{"formula": "AlFBrI", "sg": "R3m", "case": "at the lattice parameters of ScFBrI", "xc": "r²SCAN+rVV10", "calculated smallest direct gap [eV]": 1.884}
{"formula": "Li5CuO4", "sg": "C2/m", "xc": "DFT-HSE06", "calculated smallest direct gap [eV]": 3.172}
{"formula": "Tl2SiF6", "sg": "Fm-3m", "case": "on the lattice of Cs2SiF6", "xc": "WC", "calculated smallest direct gap [eV]": 4.900}
{"formula": "AuSbO4", "sg": "I-4", "xc": "mBJ", "calculated smallest direct gap [eV]": 3.235}
{"formula": "Na2YBiO4", "sg": "P2/m", "xc": "HSE12", "calculated smallest direct gap [eV]": 3.721, "hole mass (harmonic mean over directions) [m_e]": 0.969, "shear modulus (Hill average) [GPa]": 48.26, "Young's modulus (Hill average) [GPa]": 121.8, "Poisson's ratio (Hill average)": 0.261, "longitudinal speed of sound in a polycrystal [km/s]": 5.032}
{"formula": "In6NP4As", "sg": "R3", "case": "-2% isotropic strain within the (0001) plane", "xc": "r²SCAN0", "calculated smallest direct gap [eV]": 1.391}
{"formula": "Ag2Sc2S3Se", "sg": "C2", "case": "+2% biaxial strain in the (001) plane, other dimensions held", "xc": "mBEEF", "calculated smallest direct gap [eV]": 2.448}
{"formula": "MgScNO", "sg": "P4/mmm", "case": "under uniaxial strain of -2.4% in the [001] direction", "xc": "DFT-r2SCAN", "calculated smallest direct gap [eV]": 1.295}
{"formula": "NaCaLuH6", "sg": "P-6", "xc": "DFT-HSE06", "calculated smallest direct gap [eV]": 4.784}
{"formula": "Mg3Te2S", "sg": "Cc", "case": "-0.75% biaxial strain in the (001) plane", "xc": "DFT-HSE06", "calculated smallest direct gap [eV]": 3.236}
{"formula": "BaYAuTe3", "sg": "P21/m", "case": "on the lattice of BaScAuTe3", "xc": "DFT-HSE06", "calculated smallest direct gap [eV]": 0.898}
{"formula": "SrZrP2O8", "sg": "P-3", "xc": "DFT-HSE06", "calculated smallest direct gap [eV]": 5.617, "hole mass (harmonic mean over directions) [m_e]": 2.132, "shear modulus (Hill average) [GPa]": 39.45, "Young's modulus (Hill average) [GPa]": 100.0, "elastic constant C11 [GPa]": 168.1, "elastic constant C12 [GPa]": 92.46}